When orthorhombic Pt2Co5Ir (space group Amm2) is calculated with PBEsol, the net spin moment is 1.26 Bohr magnetons per atom.
We ran vdW-DF-C09 on monoclinic CoAuNa2O4 (space group Pm) (under an applied pressure of 4 GPa) and found that its net spin moment is 0.00 Bohr magnetons per atom.